Simulation summary

[SevenNet-0 (machine-learned potential)] Sc3In3AlN7 in Cm, neutral Sc vacancy (site 2 of 3), 28-atom cell, from the pure elements: defect formation enthalpy ΔHf = 6.45 eV
[DFT (PBEsol)] tetragonal Ge5SiN8 in I-4, neutral oxygen interstitial defect, 28-atom cell, μi = μi(pure element): defect formation enthalpy ΔHf = 0.99 eV
[PET-MAD-S 1.6 (machine-learned potential)] cubic Ir3Al in Pm-3m, neutral vacancy on the aluminum sublattice, supercell of 32 atoms, under iridium-rich conditions: defect formation enthalpy ΔHf = 2.65 eV
[DFT (PBE)] triclinic SnGe3Si8 in P1, neutral oxygen interstitial defect, 24-atom cell, μi = μi(pure element): defect formation enthalpy ΔHf = -2.48 eV
[rev-vdW-DF2] monoclinic HfSnSe2Te2 in Pm, neutral vacancy on the selenium sublattice (next to 1 Hf and 2 Sn), 24-atom cell, μi = μi(pure element) (remark: doubtful: it includes the strain energy of another functional's geometry): defect formation enthalpy ΔHf = 1.20 eV
[DFT (PBEsol)] La2LuYO6 in Pm, neutral La vacancy (site 1 of 2), 30-atom cell, from the pure elements: defect formation enthalpy ΔHf = 12.03 eV
[RPBE] monoclinic HZO (HfZrO4) in P21/m, neutral vacancy on the hafnium sublattice, 24-atom cell, μi = μi(pure element) (remark: doubtful: it includes the strain energy of another functional's geometry): defect formation enthalpy ΔHf = 13.47 eV
[r2SCAN meta-GGA] chalcopyrite copper aluminum disulfide, neutral oxygen interstitial defect, 32-atom cell, μi = μi(pure element) (remark: doubtful: it includes the strain energy of another functional's geometry): defect formation enthalpy ΔHf = -0.63 eV
[DFT-LDA] fluorite calcium fluoride, neutral vacancy on the fluorine sublattice, supercell of 24 atoms, under calcium-rich conditions (remark: doubtful: it includes the strain energy of another functional's geometry): defect formation enthalpy ΔHf = 0.80 eV
[PET-OMat-S (machine-learned potential)] cubic PdCd3 in Pm-3m, neutral interstitial cadmium, supercell of 32 atoms, under palladium-rich conditions: defect formation enthalpy ΔHf = 2.51 eV
[r2SCAN+D3(BJ)] rhombohedral Mg2GaAl3O8 in R-3m, neutral antisite gallium on the magnesium sublattice, 28-atom cell, μi = μi(pure element) (remark: doubtful: it includes the strain energy of another functional's geometry): defect formation enthalpy ΔHf = 4.72 eV
[DFT (PBEsol)] orthorhombic GeSi11 in Pmm2, neutral vacancy on the silicon sublattice (site 5 of 7), supercell of 24 atoms, under germanium-rich conditions: defect formation enthalpy ΔHf = 3.14 eV
[DFT (PBE)] trigonal TaSi3C4 in P3m1, neutral vacancy on the silicon sublattice (site 2 of 3), 32-atom cell, μi = μi(pure element): defect formation enthalpy ΔHf = 5.50 eV
[DFT (PBE)] hexagonal rhenium (Re) in P63/mmc, neutral single vacancy (site 2 of 2), 36-atom cell, μi = μi(pure element): defect formation enthalpy ΔHf = 3.56 eV
[r2SCAN meta-GGA] rhombohedral Ti8C5 in R-3m, neutral nitrogen interstitial defect, supercell of 26 atoms, under titanium-rich conditions: defect formation enthalpy ΔHf = -4.04 eV
[DFT (PBEsol)] alpha-quartz germanium dioxide, neutral hydrogen interstitial defect, supercell of 27 atoms, under germanium-rich conditions (remark: doubtful): defect formation enthalpy ΔHf = 1.05 eV
[r2SCAN meta-GGA] orthorhombic Mg2CdZnO4 in Pmm2, neutral vacancy on the oxygen sublattice (site 2 of 4), 32-atom cell, μi = μi(pure element): defect formation enthalpy ΔHf = 5.48 eV
[PET-OMAD-S (machine-learned potential)] Zr3TiN4 in Pmmm, neutral Ti vacancy, 32-atom cell, from the pure elements: defect formation enthalpy ΔHf = 3.27 eV
[DFT (PBE)] orthorhombic Mg3CdF8 in Pmmm, neutral hydrogen interstitial defect, 36-atom cell, μi = μi(pure element) (remark: doubtful: it includes the strain energy of another functional's geometry): defect formation enthalpy ΔHf = 2.49 eV
[DFT-LDA] hexagonal In2GaAlO6 in P-6m2, neutral vacancy on the oxygen sublattice (next to 1 Ga and 3 In), 30-atom cell, μi = μi(pure element) (remark: doubtful: it includes the strain energy of another functional's geometry): defect formation enthalpy ΔHf = 4.78 eV
[DFT (PBEsol)] hexagonal FeNiP in P-62m, neutral antisite nickel on the iron sublattice, 27-atom cell, μi = μi(pure element): defect formation enthalpy ΔHf = -0.11 eV
[MS2] 4H-Ge in P63/mmc, neutral Ge vacancy (site 1 of 2), 32-atom cell, from the pure elements (remark: doubtful: it includes the strain energy of another functional's geometry): defect formation enthalpy ΔHf = 2.85 eV
[DFT (PBEsol)] monoclinic Al5P4As in Cm, neutral antisite phosphorus on the aluminum sublattice (next to 2 As and 2 P), 30-atom cell, μi = μi(pure element) (remark: doubtful: it relaxed to a cell whose proportions differ from the given one's by over 8%): defect formation enthalpy ΔHf = 2.72 eV
[SevenNet-l3i5 (machine-learned potential)] LaPd2Sb2 in P4/nmm, neutral Sb vacancy (4-fold site), 30-atom cell, from the pure elements: defect formation enthalpy ΔHf = 1.15 eV